DFT results

* ZnBe3O4 in I-42m, interstitial K: r2SCAN meta-GGA change of the cell's net moment with one K atom added 0.00 μB